crystal & space group & functional & result \\
\hline
NaTeTl & P4/nmm & r²SCAN+rVV10 & calculated VBM–CBM gap 1.5 eV \\
Co3ScSi2 & P6/mmm & r²SCAN & bulk modulus B 195 GPa \\
(20-1)-oriented C3Ti4 surface & C2/m & r²SCAN & E_vac − E_F 4.2 eV \\
Cd2HgMgS4 & I-42m & HSE06+D3 & heat of formation -0.8 eV per atom \\